{"formula": "Rb2Au2SeS", "sg": "Amm2, orthorhombic", "xc": "r²SCAN+rVV10", "electron DOS effective mass [m₀]": 0.71, "conduction-band effective DOS at 300 K [per cm³]": 1.5e+19, "CB1–CB2 separation [eV]": 0.12, "effective hole mass [m₀]": 1.0, "mdh* [m₀]": 1.1, "Nv at 300 K [per cm³]": 3.1e+19}